Calculated properties

| compound | space group | system | method | DOS near EF (about ±0.2 eV) [states/eV per atom] |
|---|---|---|---|---|
| NiCoRuSi6 | P3m1 | at a pressure of 4.5 GPa | optB86b-vdW | 0.347 |